DFT results

Compound & Symmetry & Case & Functional & Result \\
\hline
MgIn$_{2}$PbCl$_{6}$ & R3 & - & PBEsol & mass density 3.948 g cm⁻³; mean distance to the closest neighbouring atom 2.662 angstrom; lattice parameter a 7.384 angstrom; c-axis lattice parameter 18.00 angstrom; average Mg-site bond length (6 nearest neighbors) 2.507 angstrom \\
RbTlGeCl$_{5}$Br & Imm2 & - & HSE06 & mass density 3.904 g cm⁻³; mean distance to the closest neighbouring atom 2.605 angstrom; lattice parameter a 7.143 angstrom; cell parameter along the b axis 7.227 angstrom; c-axis lattice parameter 10.21 angstrom; average distance between Rb and its 12 nearest neighbours 3.605 angstrom \\
Co4Ni4As3P & I4mm & - & r2SCAN & mass density 8.460 g cm⁻³; mean distance to the closest neighbouring atom 2.221 angstrom; lattice parameter a 5.003 angstrom; c-axis lattice parameter 11.39 angstrom; average distance between P and its 5 nearest neighbours 2.192 angstrom; average distance between As and its 5 nearest neighbours 2.296 angstrom \\
Nb3In & Pm-3n & -0.5% biaxial strain in the (110) plane & r2SCAN & mass density 8.721 g cm⁻³; mean distance to the closest neighbouring atom 2.723 angstrom; minimum first-shell distance around Nb 2.641 angstrom; longest Nb–X distance (X = first-shell neighbor) 3.311 angstrom; strain component in the direction normal to (110) 1.143 % \\
Y$_{3}$Zr & Pm$\bar{3}$m & - & r2SCAN & mass density 4.982 g cm⁻³; mean distance to the closest neighbouring atom 3.481 angstrom; lattice parameter a 4.923 angstrom; average Y-site bond length (12 nearest neighbors) 3.481 angstrom \\
PbLaNaSeTe$_{2}$ & Cmcm & - & r2SCAN & mass density 6.127 g cm⁻³; mean distance to the closest neighbouring atom 2.953 angstrom; lattice parameter a 4.663 angstrom; cell parameter along the b axis 14.53 angstrom; c-axis lattice parameter 11.26 angstrom; average Na-site bond length (4 nearest neighbors) 2.851 angstrom \\
Li3TaO4 & I-42m & - & r2SCAN & mass density 4.867 g cm⁻³; mean distance to the closest neighbouring atom 1.901 angstrom; lattice parameter a 4.510 angstrom; c-axis lattice parameter 8.914 angstrom; average Ta-site bond length (4 nearest neighbors) 1.855 angstrom \\
CaMg$_{2}$SbAs & P3m1 & - & r2SCAN & mass density 3.664 g cm⁻³; mean distance to the closest neighbouring atom 2.808 angstrom; lattice parameter a 4.505 angstrom; c-axis lattice parameter 7.357 angstrom; average Sb-site bond length (4 nearest neighbors) 2.822 angstrom \\
ordered Y$_{2}$Mg$_{0.5}$Zn$_{0.5}$ & P4/mmm & - & r2SCAN & mass density 4.385 g cm⁻³; mean distance to the closest neighbouring atom 3.183 angstrom; lattice parameter a 3.643 angstrom; c-axis lattice parameter 12.71 angstrom; average Mg-site bond length (8 nearest neighbors) 3.273 angstrom \\
Nb$_{5}$WC$_{3}$N$_{3}$ & P3m1 & - & r2SCAN & mass density 9.343 g cm⁻³; mean distance to the closest neighbouring atom 2.193 angstrom; lattice parameter a 3.001 angstrom; c-axis lattice parameter 16.55 angstrom; average W-site bond length (6 nearest neighbors) 2.174 angstrom \\
Ti$_{2}$NbGe$_{3}$ & P$\bar{6}$m2 & - & PBEsol & mass density 7.016 g cm⁻³; mean distance to the closest neighbouring atom 2.707 angstrom; lattice parameter a 2.962 angstrom; c-axis lattice parameter 12.66 angstrom; average Ge-site bond length (12 nearest neighbors) 2.839 angstrom \\
Al2Ga2P2BiSb & Pmm2 & - & r2SCAN & mass density 4.852 g cm⁻³; mean distance to the closest neighbouring atom 2.484 angstrom; lattice parameter a 4.129 angstrom; cell parameter along the b axis 8.257 angstrom; c-axis lattice parameter 5.882 angstrom; average Bi-site bond length (4 nearest neighbors) 2.671 angstrom \\